First-principles data

CsC₂N₅ in C2/c, substitutional Al on the C site (2-fold site), 1 of 8 replaced
functional: DFT (PBEsol)
remark: doubtful: the cell isn't fully relaxed
energy of substitution: 2.4 eV

Ag12Ga3Sn in P4/mmm, Si substituting for Ga (site 2 of 2), 1 in 6
functional: DFT (PBEsol)
energy of substitution: 0.7 eV

bismuth selenide Bi₈Se₃ in C2/m, substitutional Te on the Se site (6-fold site), 1 of 9 replaced
functional: HSE06+D3(BJ)
remark: doubtful
energy of substitution: 0.4 eV

LiBaBi intermetallic in P6₃/mmc, substitutional S on the Bi site, 1 of 8 replaced
functional: r2SCAN+SOC
remark: doubtful: it includes the strain energy of another functional's geometry
energy of substitution: -0.7 eV

In3GaO6 in R-3, Sn substituting for Ga (site 1 of 2), 1 in 4
functional: PET-OMat-S (machine-learned potential)
energy of substitution: 1.0 eV

Cu3Au-type VIr₃, substitutional As on the Ir site, 1 of 24 replaced
functional: r2SCAN meta-GGA
energy of substitution: 1.6 eV

NbO in Pm-3m, As substituting for Nb, 1 in 12
functional: PET-OMat-S (machine-learned potential)
energy of substitution: 2.7 eV

yttrium cobalt nickel arsenide Y₂CoNi₃As₄ in C222, substitutional Sb on the As site (site 3 of 3), 1 of 12 replaced
functional: DFT (PBEsol)
remark: doubtful: it relaxed to a cell whose proportions differ from the given one's by over 8%
energy of substitution: 0.6 eV

cotunnite HfO2 in Pnma, Mn substituting for Hf, 1 in 8
functional: HSE06 hybrid DFT
remark: doubtful
energy of substitution: 6.9 eV

Pt₇Pd intermetallic in Fm-3m, substitutional Al on the Pt site (next to 12 Pt), 1 of 28 replaced
functional: HSE06 hybrid DFT
energy of substitution: -3.7 eV

In3GaAs2Sb2 in Pmm2, Al substituting for In (site 2 of 2), 1 in 12
functional: r2SCAN meta-GGA
energy of substitution: -0.2 eV

NaScP₂S₆ in Fdd2, substitutional Bi on the S site (site 2 of 3), 1 of 24 replaced
functional: DFT (PBEsol)
energy of substitution: 2.6 eV

Cu₃NbS₂Te₂ in Cmm2, substitutional Bi on the Te site, 1 of 8 replaced
functional: r2SCAN+D3(BJ)
energy of substitution: 1.8 eV

ordered Hg₀.₂₅Zn₀.₇₅Te in Pmn2₁, substitutional S on the Te site (site 1 of 3), 1 of 16 replaced
functional: HSE06 hybrid DFT
remark: doubtful: it includes the strain energy of another functional's geometry
energy of substitution: -0.2 eV

YbAu₂ intermetallic in I4/mmm, substitutional Ta on the Yb site, 1 of 9 replaced
functional: DFT (PBEsol)
energy of substitution: 2.0 eV

iron boride FeB₄ in P6₃/mmc, substitutional Ga on the B site (7-fold site), 1 of 32 replaced
functional: SevenNet-0 (machine-learned potential)
energy of substitution: 2.0 eV